When the reaction OH* + Si(nBu)(OH)3 → C4H11O3Si* + H2O (Si(nBu)(OH)3 = butyltrihydroxysilane) on amorphous SiO2 with 4.1 OH per nm² (1.45 nm² cell) is calculated with optB88-vdW//r2SCAN+rVV10 (remark: r2SCAN+rVV10 missed its lab check on barriers; one patch of a glass that a learned potential made; the reference surface relaxed to a lower form; the slab has a lower form), the transition-state energy (relative to the separated reactants) is -0.08 eV.
When a Zn atom (bonded to 5 O; 3.81 Å from the defect) at an O vacancy (charge +2; the missing O was bonded to 1 Ga and 2 Zn; nearest metals Zn at 2.0 Å, Zn at 2.0 Å, Ga at 2.6 Å, Ga at 2.9 Å and In at 3.7 Å) in amorphous InGaZnO4 is calculated with r2SCAN (remark: not checked against measurements; a learned potential made the glass; includes a lasting rearrangement of the glass; without the cell's charged background, about 0.2 eV higher per unit of positive charge; with the core hole its sign may differ), the initial-state Zn 1s binding-energy shift (relative to its element's mean in the defect-free film) is 0.01 eV and the initial-state Zn 1s binding-energy shift (relative to the same atom without the defect) is 0.03 eV.